Compound & Space group & System & Method & Remark & Result & lab value \\
\hline
Pt3In2 & P63/mmc & Bi substituting for Pt, 1 in 24 & r2SCAN & - & DOS within ~0.4 eV of E$_F$ 0.271 states/eV per atom & - \\
ScAuZnIn & F$\bar{4}$3m & - & PBEsol & - & formation energy -0.5 eV atom⁻¹ & - \\
Ti$_5$Co$_6$Cu & Immm & - & PET-OMat-S (machine-learned potential) & - & formation energy -0.4 eV atom⁻¹ & - \\
Zn$_2$SnGeP$_4$ & I$\bar{4}$ & In substitutional on Zn (site 2 of 2), 1/10 substitution & HSE06 & - & calculated largest spacing between adjacent energy levels near the Fermi level 1.765 eV; calculated energy separation between the highest filled and lowest empty states 0.000 eV & - \\
CoB & I4$_1$/amd & - & r2SCAN & - & a-axis length 2.930 angstrom; lattice parameter c 14.24 angstrom; mass per unit volume 7.578 g cm⁻³; average distance from each atom to its closest neighbor 1.920 angstrom; shortest interatomic distance 1.802 angstrom & CoB (Pnma): density 7.25 g/cm³ (291 K) \\
Y2Ta2C3 & C2/m & (001) surface, 10.9 Å film & LDA & - & electron work function 4.0 eV & - \\
Au$_2$Sb & P6$_3$/mmc & (0001) face, 4.3 Å thick layer & r2SCAN & - & γ$_{surf}$ 1.2 J m-2 & - \\
Ga3AlAs2Sb2 & Pm & neutral As-on-Sb antisite (next to 4 Ga), 32-atom cell & r2SCAN & - & average outward displacement of the defect's nearest neighbors -0.129 angstrom; displacement d$_{max}$ of the most displaced host atom 0.143 angstrom & - \\
CdO & Fm$\bar{3}$m & Pd substitutional on Cd, 1/16 substitution & r2SCAN & - & a-axis length 4.696 angstrom; ⟨d$_{NN}$⟩ (dopant site, 6-fold coordination) 2.291 angstrom; change in cell volume per atom -0.610 % & - \\
Rb$_4$Zn$_2$PbSn & Amm2 & - & r2SCAN & - & calculated band-gap energy 0.6 eV & - \\
Ga$_2$Al$_4$AsSb$_5$ & P3m1 & Mg substitutional on Al (site 2 of 4), 1/16 substitution & PBEsol+D3(BJ) & doubtful & net spin magnetic moment per cell 0.377 μ_B; maximum spin magnetic moment on a single atom 0.031 μ_B & - \\
YScAgCu & P4mm & (110) surface, 7.2 Å film & r2SCAN+SOC & - & electron work function 3.3 eV & - \\